First-principles data

| Formula | Symmetry | System | Theory | Remark | Result |
|---|---|---|---|---|---|
| Sr4Au2N | I4/mmm | neutral Sr vacancy (10-fold site), 35-atom cell | rev-vdW-DF2 | - | mean density of states in a window of roughly ±0.4 eV centred on E_F 0.500 states/eV per atom |
| Ti3NbC2N2 | R3m, No. 160 | - | GGA-PBEsol | - | mean density of states in a window of roughly ±0.4 eV centred on E_F 0.362 states/eV per atom |
| YbNi4Cd | F-43m | - | r2SCAN-L | 4f moments left out | mean density of states in a window of roughly ±0.4 eV centred on E_F 1.020 states/eV per atom; maximum local spin moment 0.228 μ_B |
| Zr2TaS6 | - | neutral Zr vacancy in a sheet, 27-atom cell | rev-vdW-DF2 | doubtful | mean density of states in a window of roughly ±0.4 eV centred on E_F 0.385 states/eV per atom |
| Nb4AlGeC2 | P-6m2, No. 187 | - | OFR2 | - | mean density of states in a window of roughly ±0.4 eV centred on E_F 0.426 states/eV per atom |
| CaIrInGa2Al | Pmma | - | SOGGA | - | mean density of states in a window of roughly ±0.4 eV centred on E_F 0.270 states/eV per atom |
| cubic BaNbO3 | - | - | rSCAN | doubtful: the k-mesh, or the interpolation on it, may be too coarse | mean density of states in a window of roughly ±0.4 eV centred on E_F 0.291 states/eV per atom |
| V7Ir | Im-3m, No. 229 | - | HSE | - | mean density of states in a window of roughly ±0.4 eV centred on E_F 0.914 states/eV per atom |